Simulation summary

formula, space group, system, theory, remark, result
FeCoNi₅ intermetallic, "R3m, #160", -, r2SCAN meta-GGA, -, density of states N(E) averaged over approximately EF ± 0.2 eV 0.963 states/eV per atom; electron spin polarization in an energy window around EF -71.11 %; largest on-site spin moment 2.824 μ_B
WC-type NbN, "P6̄m2, #187", sheared by +1.5% between the [0001] and [112̄0] axes, DFT-LDA, -, density of states N(E) averaged over approximately EF ± 0.2 eV 0.130 states/eV per atom; strain energy per atom 1.844 meV atom⁻¹; shear stress component 3.763 GPa
CdNi₄Ga₃ intermetallic, "R3̄m, #166", -, r2SCAN-L, -, density of states N(E) averaged over approximately EF ± 0.2 eV 0.433 states/eV per atom
PdAuSn₆ intermetallic, "R3̄, #148", -, PBEsol+SOC, -, density of states N(E) averaged over approximately EF ± 0.2 eV 0.451 states/eV per atom
HfIr5Al4, P4/mmm, +2.25% uniaxial strain along [001], TPSS, -, "density of states N(E) averaged over approximately EF ± 0.2 eV 0.221 states/eV per atom; strain energy per atom 5.531 meV atom⁻¹; uniaxial stress (+ tensile, − compressive) 5.632 GPa"
titanium niobium carbide TiNb₄C₄, "I4/m, #87", -1% uniaxial deformation along [110], DFT (PBEsol), -, "density of states N(E) averaged over approximately EF ± 0.2 eV 0.482 states/eV per atom; strain energy per atom 1.541 meV atom⁻¹; uniaxial stress (+ tensile, − compressive) -4.161 GPa"
ordered ScAs₀.₅Sb₀.₅, "P6₃/mmc, #194", -, AM05, -, density of states N(E) averaged over approximately EF ± 0.2 eV 0.280 states/eV per atom
hafnium nickel gallium nitride Hf₄NiGaN₂, "P6̄m2, #187", using the Hf₄ZnGaN₂ cell parameters, mBEEF, doubtful: the cell isn't fully relaxed, density of states N(E) averaged over approximately EF ± 0.2 eV 0.563 states/eV per atom
LuAuAg, I4mm, -, HSE06 hybrid DFT, -, density of states N(E) averaged over approximately EF ± 0.2 eV 0.277 states/eV per atom; mean magnitude of the group velocity on the Fermi surface 8.019 10⁵ m/s; G_VRH 42.80 GPa; modulus of elasticity (Hill average) 111.8 GPa; elastic stiffness c11 124.0 GPa; elastic stiffness c12 86.12 GPa
Ti₅Zr intermetallic, "Amm2, #38", using the Ti₅Nb cell parameters, DFT (PBEsol), -, density of states N(E) averaged over approximately EF ± 0.2 eV 1.383 states/eV per atom
PbSiGe2, Amm2, "+1.6% uniaxial strain along [100], other dimensions held", DFT (PBEsol), -, "density of states N(E) averaged over approximately EF ± 0.2 eV 0.089 states/eV per atom; strain energy per atom 1.828 meV atom⁻¹; uniaxial stress (+ tensile, − compressive) 1.537 GPa"
Ni₂Ti₃Cu₃Al₂ intermetallic, "Pm, #6", -, TM, -, density of states N(E) averaged over approximately EF ± 0.2 eV 0.858 states/eV per atom; electron spin polarization in an energy window around EF 2.26 %; largest on-site spin moment 0.487 μ_B